Computed values

When the interface of In0.4375Al0.375Ga0.1875As0.8125P0.1875 with indium phosphide on a (110) InP substrate is calculated with HSE06 + spin-orbit coupling, the conduction band offset (InP relative to In0.4375Al0.375Ga0.1875As0.8125P0.1875) is -0.106 eV, the valence band offset (In0.4375Al0.375Ga0.1875As0.8125P0.1875 relative to InP) is 0.218 eV, the theoretical Eg(In0.4375Al0.375Ga0.1875As0.8125P0.1875) is 1.27 eV and the theoretical Eg(InP) is 1.38 eV. When calcium (111)/cubic hafnium oxide (111) is calculated with r²SCAN+rVV10 with HSE06 band edges (remark: this method failed a lab check: a barrier's change between two metals on one substrate), the electron injection barrier is 0.682 eV and the hole injection barrier is 4.75 eV.